DFT results

Calculations on Li$_2$Nb$_2$N$_3$F$_3$ (C2) with LDA (remark: doubtful) yield a hole mass (harmonic mean over directions) of 1.093 m_e.
Calculations on the titanium chloride TiCl$_4$ (C2/c) with r2SCAN (remark: doubtful) yield a hole mass (harmonic mean over directions) of 1.422 m_e.
With r2SCAN, we obtain for Cd$_2$Zn$_2$SiGeS$_8$ (C2/m) a hole mass (harmonic mean over directions) of 1.071 m_e and an energy of mixing from CdZnGeS4 and CdZnSiS4 in the Imma structure of 0.360 meV/atom.
Calculations on the potassium rubidium nickel oxide KRbNiO$_2$ (Cmcm) with PBE (remark: doubtful) yield a hole mass (harmonic mean over directions) of 1.776 m_e.